First-principles data

With G0W0@ωB97X-D3(BJ)//ωB97X-D3(BJ), we obtain for gaseous WOS2 (name: oxodisulfidotungsten) (remark: not checked against measurements) a binding energy of occupied level 1 (counted from the highest, with levels of like energy grouped) of 9.4 eV, a binding energy of occupied level 2 (counted from the highest, with levels of like energy grouped) of 10.2 eV, a binding energy of occupied level 3 (counted from the highest, with levels of like energy grouped) of 10.3 eV, a binding energy of occupied level 4 (counted from the highest, with levels of like energy grouped) of 11.3 eV, a binding energy of occupied level 5 (counted from the highest, with levels of like energy grouped) of 11.9 eV and a binding energy of occupied level 6 (counted from the highest, with levels of like energy grouped) of 12.2 eV.

With G0W0@ωB97X-D3(BJ)//ωB97X-D3(BJ), we obtain for gaseous As(SH)3 (name: tris(sulfanyl)arsine) a binding energy of occupied level 1 (counted from the highest, with levels of like energy grouped) of 9.1 eV, a binding energy of occupied level 2 (counted from the highest, with levels of like energy grouped) of 10.0 eV, a binding energy of occupied level 3 (counted from the highest, with levels of like energy grouped) of 10.6 eV, a binding energy of occupied level 4 (counted from the highest, with levels of like energy grouped) of 12.2 eV, a binding energy of occupied level 5 (counted from the highest, with levels of like energy grouped) of 14.3 eV and a binding energy of occupied level 6 (counted from the highest, with levels of like energy grouped) of 14.5 eV.

With G0W0@ωB97X-D3(BJ)//ωB97X-D3(BJ), we obtain for gaseous CaMe (name: methylcalcium) (remark: not checked against measurements) a binding energy of occupied level 1 (counted from the highest, with levels of like energy grouped) of 5.8 eV, a binding energy of occupied level 2 (counted from the highest, with levels of like energy grouped) of 8.1 eV, a binding energy of occupied level 3 (counted from the highest, with levels of like energy grouped) of 8.4 eV, a binding energy of occupied level 4 (counted from the highest, with levels of like energy grouped) of 12.3 eV and a binding energy of occupied level 5 (counted from the highest, with levels of like energy grouped) of 20.2 eV.

With G0W0@ωB97X-D3(BJ)//ωB97X-D3(BJ), we obtain for gaseous In(O2CH) (name: (formato)indium) a binding energy of occupied level 1 (counted from the highest, with levels of like energy grouped) of 9.3 eV.

With G0W0@ωB97X-D3(BJ)//ωB97X-D3(BJ), we obtain for gaseous Zr(NHtBu)(OMe)3 (name: (tert-butylamido)trimethoxozirconium) (remark: not checked against measurements) a binding energy of occupied level 1 (counted from the highest, with levels of like energy grouped) of 8.3 eV, a binding energy of occupied level 2 (counted from the highest, with levels of like energy grouped) of 9.9 eV, a binding energy of occupied level 3 (counted from the highest, with levels of like energy grouped) of 10.2 eV, a binding energy of occupied level 4 (counted from the highest, with levels of like energy grouped) of 10.9 eV, a binding energy of occupied level 5 (counted from the highest, with levels of like energy grouped) of 11.0 eV and a binding energy of occupied level 6 (counted from the highest, with levels of like energy grouped) of 12.0 eV.

Calculations on gaseous IrOBr3 (name: tribromooxoiridium) with G0W0@ωB97X-D3(BJ)//ωB97X-D3(BJ) (remark: not checked against measurements) yield a binding energy of occupied level 1 (counted from the highest, with levels of like energy grouped) of 9.6 eV, a binding energy of occupied level 2 (counted from the highest, with levels of like energy grouped) of 10.8 eV, a binding energy of occupied level 3 (counted from the highest, with levels of like energy grouped) of 11.0 eV, a binding energy of occupied level 4 (counted from the highest, with levels of like energy grouped) of 12.2 eV, a binding energy of occupied level 5 (counted from the highest, with levels of like energy grouped) of 12.5 eV and a binding energy of occupied level 6 (counted from the highest, with levels of like energy grouped) of 13.7 eV.